We ran DFT (r2SCAN) on Fe₆ZnAlC₂ (space group No. 166) and found that its highest Γ-point phonon frequency without LO–TO splitting is 729 1/cm.